Computed values

According to transition-state theory on r2SCAN+rVV10 (no better than guessing on published processes), the initial uptake of bis(ethylcyclopentadienyl)ruthenium after the inhibitor (dimethylamino)trimethylsilane (100 Pa; a full layer wherever it stays) on bare Ru(0001) versus amorphous HfO2 with 6.7 OH per nm² (precursor at 10 Pa) (remark: this method missed its lab check on sticking probabilities; first steps on ideal surfaces, not a film's selectivity; one patch of a glass that a learned potential made; this approach missed its lab check on selectivity; uptake on HfO2 is rough; uptake on Ru(0001) is rough) has a decadic logarithm of the uptake rate ratio r(Ru(0001))/r(HfO2) at 150 °C of 27.7 and a decadic logarithm of the uptake rate ratio r(Ru(0001))/r(HfO2) at 250 °C of 22.3.